Computed values

1. RbMnCmWO$_6$ [P2$_1$]: r2SCAN+U spin splitting between the valence band edges 0.75 eV, opposite-spin CBM relative to the overall CBM 0.12 eV
2. CsCeP2S6 [P21/c]: r2SCAN+rVV10 spin splitting between the valence band edges 0.01 eV, opposite-spin CBM relative to the overall CBM 0.04 eV